Computed values

(001)-oriented SrTiO3/SrHfO3 perovskite superlattice, 1 and 3 cation planes in turn, stress-free, space group Pc, pseudocubic axes a ≤ b by PBEsol on r2SCAN+rVV10 geometries (remark: not checked against measurements) -> mean Z*_aa(Hf) 5.74 e, average Hf Born charge Z* parallel to b 5.74 e, avg. Hf Born effective charge (BEC, cc component) 6.03 e, mean Z*_aa(O) -2.74 e, average O Born charge Z* parallel to b -2.74 e, avg. O Born effective charge (BEC, cc component) -2.81 e
Ruddlesden-Popper Sr5Ti4O13 with 1 Ti replaced by Hf per 2 formula units, stress-free, space group C2, the ideal Ruddlesden-Popper cell's axes a ≤ b by PBEsol on r2SCAN+rVV10 geometries (remark: not checked against measurements) -> mean Z*_aa(Hf) 6.42 e, average Hf Born charge Z* parallel to b 6.43 e, avg. Hf Born effective charge (BEC, cc component) 6.16 e, mean Z*_aa(O) -3.08 e, average O Born charge Z* parallel to b -3.08 e, avg. O Born effective charge (BEC, cc component) -2.95 e